Calculated properties

crystal, system, method, remark, ΔE_B(O 1s) with respect to the pristine-film O average [eV]
amorphous gallium zinc oxide with an atomic Ga:Zn ratio of 1:1, "O atom (neighbours Ga at 1.88 Å (which has 4 O), Zn at 2.01 Å (4 O), Zn at 2.04 Å (4 O), Zn at 2.07 Å (4 O); 3.14 Å from the defect) at an O vacancy (charge +2; the missing O was bonded to 2 Ga and 1 Zn; nearest metals Ga at 3.0 Å, Zn at 3.0 Å, Ga at 3.0 Å, Ga at 3.0 Å and Ga at 3.7 Å)", r2SCAN ΔSCF, "not checked against measurements; a learned potential made the glass; includes a lasting rearrangement of the glass; without the cell's charged background, about 0.2 eV higher per unit of positive charge", 0.47